Simulation summary

Calculations on the reaction cyclo[C(CH2CH3)CCHCHCH]* + O* → cyclo[C(CHCH3)CCHCHCH]* + OH* on Ru(10-15) with harmonic transition-state theory on rev-vdW-DF2 (remark: this method missed its lab check on barriers) yield a log10(kf/s⁻¹) at 200 °C, per site at unit coverages of 1.4, a log10(kf/s⁻¹) at 300 °C, per site at unit coverages of 3.5, a log10(kf/s⁻¹) at 400 °C, per site at unit coverages of 4.9 and a log10 of the reverse rate constant in s⁻¹ at 300 °C, per site at unit coverages of 3.8. With ωB97M-V/SMD//B3LYP-D4, we obtain for the aqueous cleavage of the Si-O bond of Si(OH)3-OSiH3 (a cluster model of SiO2) by water (helped by ethylenediamine) (3 further explicit waters, etchant at 1 mol/L, associative path) (remark: this method missed its lab check) a gas-phase electronic energy term in the Gibbs free energy barrier ΔG‡ at 25 °C of -17.2 kJ/mol, a continuum solvation contribution to ΔG‡ at 25 °C of -18.0 kJ/mol, a zero-point correction to the Gibbs free energy barrier at 25 °C of 21.6 kJ/mol, a thermal enthalpy component of the free energy barrier at 25 °C of -6.0 kJ/mol and an entropy correction (-TΔS) to the Gibbs activation energy at 25 °C of 68.4 kJ/mol. Calculations on an In atom (bonded to 5 O and 1 H; to 6 O without the defect; 2.02 Å from the defect) at an O vacancy holding one H (charge +1; as H on metal; the missing O was bonded to 3 In; nearest metals In at 2.0 Å, In at 2.0 Å, In at 2.2 Å, Ga at 3.5 Å and Zn at 3.7 Å) in a-InGaZnO (In:Ga:Zn = 3:1:2) with LAK on r²SCAN geometries (remark: such values missed their lab check, which had only other elements; a learned potential made the glass; the sign means little, as η is near 1) yield a ¹¹⁵In quadrupole coupling C_Q (eQV_zz/h) of 114 MHz. Calculations on TiNiGe in Pnma (r2SCAN structure, axes b < a < c) with HSE06 + Boltzmann transport with a constant mean free path (remark: the same calculation in r2SCAN missed its lab check; its Fermi surface is small, so slight doping could change this greatly; so anisotropic that a polycrystal's value can lie far from the mean) yield an apparent Hall density at T = 295 K based on the magnitude of the average RH of 0.231 ×10²² cm⁻³ and a Hall mobility per nanometre of carrier mean free path (T = 295 K) of 1.69 cm² V⁻¹ s⁻¹. With CCSD(T)//ωB97X-D3(BJ), we obtain for electron-impact ion-pair formation from gas-phase WFCl giving WCl⁺ and F⁻ (remark: not checked against measurements; a ground state's spin is unsure) a thermochemical threshold Eth(0 K) of 10.59 eV. Calculations on the etch step (*Ge)2(*GeH)SiF + HF(g) → (*Ge)(*GeH)SiF2 + *GeH (HF breaking the Si-Ge back bond) on (100)-oriented Si0.5Ge0.5 with a 2×1 surface whose dimer atoms each carry one H (Si site with initial bond lengths Si-F 1.61 Å and Si-Ge 2.38, 2.39, 2.45 Å, breaking the 2.39 Å bond, 1.22 nm² cell) with transition-state theory on RPBE//r²SCAN+rVV10 (remark: r2SCAN+rVV10 missed its lab check on barriers; one random arrangement of the alloy) yield a log₁₀ of the barrier-crossing rate (s⁻¹ per free site) from the gas phase at 25 °C and 1 Torr of -20.3, a log₁₀ of the barrier-crossing rate (s⁻¹ per free site) from the gas phase at 250 °C and 1 Torr of -10.3 and a log₁₀ of the barrier-crossing rate (s⁻¹ per free site) from the gas phase at 600 °C and 1 Torr of -4.9. Calculations on an isolated Rh adatom on F-terminated Si(100)-(2×1) (one F per dimer atom) (not restricted to non-reactive adsorption) with rev-vdW-DF2 (remark: the same calculation in r2SCAN+rVV10 missed its lab check; an atom lies within the surface; it reacts with the surface, and a lower structure may well be missing) yield an adsorption energy relative to the isolated gas-phase atom (positive = exothermic) of 5.23 eV. Calculations on cyclo[C(CH3)(SiCl2)CHCHCHCH] adsorbed on Sc/Si-terminated ScSi(010) (axes c < a < b) with optB88-vdW//rev-vdW-DF2 (remark: the same calculation in rev-vdW-DF2 missed its lab check; some starts fell apart, so it may be short-lived) yield a formation energy w.r.t. CH4(g) + SiH4(g) + HCl(g) + H2(g) of 2.24 eV. Calculations on one Kr atom in normal-density amorphous SiO2 generated by bond switching (diffusion bottleneck of a single cell, in an Si8O8 ring, centered 2.04 Å from the closest atom of the guest-free glass, closest contact d(Kr–O) = 2.70 Å) with r²SCAN on r²SCAN+rVV10 geometries (remark: the same calculation in r2SCAN+rVV10 missed its lab check on average over such films; the glass is a bond-switching model) yield a permeation barrier (highest point on the lowest-barrier path through the glass, relative to the free gas) of 1.97 eV and a diffusion barrier (highest point on the lowest-barrier path through the glass, relative to the lowest-energy site) of 2.00 eV. With r²SCAN, we obtain for an H atom (neighbours Ga at 1.59 Å (which has 3 O), Ga at 2.18 Å (4 O), In at 2.37 Å (5 O); nearest O at 2.50 and 2.73 Å) at an O vacancy holding one H (charge -1; as H on metal; the missing O was bonded to 1 In, 2 Ga and 1 Zn; nearest metals Ga at 1.9 Å, Ga at 2.2 Å, In at 2.3 Å, Ga at 2.9 Å and Zn at 3.0 Å) in underdense amorphous InGaZnO4 of density 4.75 g/cm³ (remark: such values missed their lab check, which had only other elements; a learned potential made the glass; metals trap two of the electrons, and in HSE06 such forms are almost never as stable as charge +1) an electric quadrupole coupling constant C_Q of the ²H nucleus of 0.075 MHz and an asymmetry ηQ of the quadrupole coupling tensor of 0.23. With ωB97M-V//ωB97X-D3(BJ), we obtain for the gas-phase dissociation BEtCl → BEt + Cl (remark: not checked against measurements) a bond strength (BDE, 0 K) of 4.04 eV. Calculations on the aqueous conversion of [CdCl3(H2O)3]⁻ (distorted octahedral, singlet) to [CdCl3(H2O)]⁻ (tetrahedral, singlet) (balancing H2O in the liquid state) with PBE0-D3(BJ)/SMD//B3LYP-D4 with no outer waters (remark: not checked against measurements) yield a ΔG⦵ at 25 °C of -30.9 kJ/mol. With ωB97M-V/SMD//B3LYP-D4, we obtain for the reaction of HCl with VO(OH)2–OVO(OH)2 (model compound for V2O5) that cleaves the V–O linkage in aqueous solution (3 extra explicit H2O, [preassociated etchant] = 1 M, via initial coordination of the entering group to the metal) (remark: this method missed its lab check; includes the metal's uptake of water; the metal may hold too few waters; forms with a further bridge, which can be much lower, were left out) an electronic energy ΔE of the prereaction complex referenced to the free reactants of -50.3 kJ/mol, an electronic energy of TS1 (V–Cl bond formation and H transfer) relative to the separated reactants of 8.8 kJ/mol, an electronic energy of the pre-cleavage intermediate bearing a new non-water ligand on the metal, referenced to the free reactants of -31.1 kJ/mol, an electronic energy of the vanadium–oxygen bond cleavage transition state (TS2) referenced to the infinitely separated reactants of -20.2 kJ/mol and a relative electronic energy of the product complex (separated reactants set to zero) of -41.5 kJ/mol. With ωB97X-D3(BJ), we obtain for gaseous Ta(SiMe3)F4⁻ (doublet, anion of: tetrafluoro(trimethylsilyl)tantalum) a max. bond angle F-Ta-Si of 111 °. Calculations on an isolated 0.64 nm thick (110) slab of AlIr in Pm-3m (3 monolayers) with r²SCAN (remark: this method missed its lab check on elements' work functions) yield a work function of 5.10 eV. Calculations on an O atom (in C5MoO5; bonded to C, and to Co of the surface; one of 2 alike) of reacted Mo(CO)6 (split into C5MoO5 (on Co) and CO (on Co)) on uncovered (0001) face of cobalt (at a coverage of 1.19/nm²) with PBEsol ΔSCF on r²SCAN+rVV10 geometries (remark: not checked against measurements; other products may be lower) yield a chemical shift ΔEb of the O 1s photoelectron line against C-bonded O in Mo hexacarbonyl vapour, on adding the substrate's work function before adsorption of -3.56 eV.